Simulation summary

[r2SCAN+rVV10] B3 (zinc blende) GaN with 2.08% of the anion sites substituted by As, stress-free, Ga48N47As cell: mean Bader charge of Ga = 1.64 e, mean Bader charge of N = -1.65 e, mean Bader charge of As = -0.99 e
[r2SCAN+rVV10] zinc blende GaN with Be on 8.33% of the cation sites and Sn on 8.33% of the cation sites, stress-free, one quasi-random Ga40Be4Sn4N48 cell: mean Bader charge of Ga = 1.65 e, mean Bader charge of Sn = 2.01 e, mean Bader charge of Be = 1.73 e, mean Bader charge of N = -1.68 e
[r2SCAN+rVV10] layered hexagonal (held flat) GaN with Ca on 8.33% of the cation sites and Si on 8.33% of the cation sites, clamped to the wurtzite phase's (0001) plane at +2% biaxial strain, one quasi-random Ga40Ca4Si4N48 cell: mean Bader charge of Ga = 1.69 e, mean Bader charge of Ca = 1.40 e, mean Bader charge of Si = 3.12 e, mean Bader charge of N = -1.78 e